Computed values

* V(110) deposited on X1 oxyorthosilicate-type La$_{2}$SiO$_{5}$(100): r2SCAN+rVV10 (remark: this method failed a lab check: a work of adhesion's change between two substrates) ideal work of separation 1.59 J/m^2, work of adhesion W$_{ad}$ (at most 2γ_metal) 1.59 J/m^2, wetting angle θ 117 deg
* cubic GaP(110)/γ-Bi$_{2}$MoO$_{6}$(120) stack, lattice match 2: r2SCAN+rVV10 ideal work of separation 0.632 J/m^2, shortest distance across the interface 1.57 Å, interface dipole Δ -0.499 eV
* cubic CoSi$_{2}$(111)/hexagonal Pr(0001) stack: r2SCAN+rVV10 ideal work of separation 3.87 J/m^2, shortest distance across the interface 2.96 Å, contact potential difference V$_{CPD}$ 1.88 eV
* rock-salt LiF(100)/cubic Ge(100) stack: r2SCAN+rVV10 ideal work of separation 0.329 J/m^2, shortest distance across the interface 2.67 Å, interface dipole Δ -1.17 eV
* TiTa3C2 (space group P21/c): r2SCAN meta-GGA E$_{form}$ -0.7 eV per atom
* hexagonal BeO(10$\bar{1}$0)/tetragonal Ba$_{3}$TiS$_{5}$(001) stack: r2SCAN+rVV10 ideal work of separation 0.652 J/m^2, shortest distance across the interface 2.08 Å, interface dipole Δ 0.674 eV
* Al$_{0.875}$Ga$_{0.125}$N/GaN heterojunction grown on GaN(0001): HSE06 with spin–orbit coupling (remark: this method failed a lab check: barrier for holes) hole barrier from Al$_{0.875}$Ga$_{0.125}$N into GaN -0.474 eV
* cubic GaP(110)/rhombohedral LaAlO$_{3}$(10$\bar{1}$4) stack: r2SCAN+rVV10 ideal work of separation 1.58 J/m^2, shortest distance across the interface 1.95 Å, interface dipole Δ 1.70 eV
* orthorhombic LaInO$_{3}$(001) on top of cubic PbS(110): r2SCAN+rVV10 with HSE06 band edges hole barrier from LaInO$_{3}$ into PbS -2.48 eV, electron barrier from PbS into LaInO$_{3}$ 1.43 eV
* rhombohedral BaTiO$_{3}$(11$\bar{2}$0)/cubic BaO(100) stack: r2SCAN+rVV10 ideal work of separation 0.551 J/m^2, shortest distance across the interface 2.56 Å, interface dipole Δ 1.30 eV
* Fd-3m La2Zr2O7(110) on Pnma YAlO3(100), fit 2: r2SCAN+rVV10 ideal work of separation 1.30 J/m^2, shortest distance across the interface 1.98 Å, interface dipole Δ -0.429 eV
* Pbcn AlTaO4(010) on P42/mnm SnO2(110): r2SCAN+rVV10 with HSE06 band edges hole barrier from AlTaO$_{4}$ into SnO$_{2}$ 1.87 eV, electron barrier from SnO$_{2}$ into AlTaO$_{4}$ 4.00 eV
* zinc-blende ZnTe(111)A on top of tetragonal KGa$_{3}$(110), lattice match 3: r2SCAN+rVV10 with HSE06 band edges hole barrier from ZnTe into KGa$_{3}$ -0.399 eV, electron barrier from KGa$_{3}$ into ZnTe 1.12 eV
* ε-GaSe(0001)/rhombohedral Bi$_{2}$GeTe$_{4}$(0001) stack: r2SCAN+rVV10 ideal work of separation 0.215 J/m^2, shortest distance across the interface 3.67 Å, interface dipole Δ -0.0416 eV
* P63/mmc Zr3Al3C5(0001) on P63/mmc InGaO3(0001): r2SCAN+rVV10 shortest distance across the interface 1.74 Å, interface dipole Δ -3.93 eV
* P-3m1 SnS2(0001) on Pbam Ca2SnO4(010): r2SCAN+rVV10 ideal work of separation 0.485 J/m^2, shortest distance across the interface 2.90 Å, interface dipole Δ 1.08 eV
* cubic ZrO$_{2}$(110)/tetragonal CuGaS$_{2}$(110) stack: r2SCAN+rVV10 ideal work of separation 1.52 J/m^2, shortest distance across the interface 1.87 Å, interface dipole Δ -2.10 eV
* Ta$_{2}$N$_{3}$F (space group P2$_{1}$, #4), (10$\bar{1}$) slab: r2SCAN meta-GGA ionization potential (IP) 6.5 eV
* Zn$_{4}$Sb$_{2}$O$_{9}$ (space group P$\bar{3}$c1, #165): r2SCAN meta-GGA K$_{0}$ 175 GPa
* rock-salt KF(100) on top of tetragonal ZnCN$_{2}$(110): r2SCAN+rVV10 with HSE06 band edges hole barrier from KF into ZnCN$_{2}$ -1.24 eV, electron barrier from ZnCN$_{2}$ into KF 2.23 eV
* fcc Co(100)/tetragonal ZnP$_{2}$(001) stack: r2SCAN+rVV10 (remark: this method failed a lab check: work of separation) ideal work of separation 2.15 J/m^2
* I-42d SiO2(001) on P21 HfZrO4(001) [ferroelectric hafnia (100)], fit 2: r2SCAN+rVV10 with HSE06 band edges hole barrier from SiO$_{2}$ into HfZrO$_{4}$ -1.52 eV, electron barrier from HfZrO$_{4}$ into SiO$_{2}$ 0.591 eV
* Fm-3m BaO(100) on Pm-3m SrTiO3(100): r2SCAN+rVV10 ideal work of separation 2.95 J/m^2, shortest distance across the interface 1.98 Å, interface dipole Δ -2.88 eV
* β-Al$_{0.25}$In$_{0.25}$Ga$_{1.5}$O$_{3}$/β-Al$_{1.5}$In$_{0.25}$Ga$_{0.25}$O$_{3}$ heterojunction grown on β-Al$_{0.75}$Ga$_{1.25}$O$_{3}$(010): a dielectric-dependent hybrid with spin–orbit coupling electron barrier from β-Al$_{0.25}$In$_{0.25}$Ga$_{1.5}$O$_{3}$ into β-Al$_{1.5}$In$_{0.25}$Ga$_{0.25}$O$_{3}$ 1.02 eV, calculated band gap of β-Al$_{0.25}$In$_{0.25}$Ga$_{1.5}$O$_{3}$ 5.09 eV, calculated band gap of β-Al$_{1.5}$In$_{0.25}$Ga$_{0.25}$O$_{3}$ 6.35 eV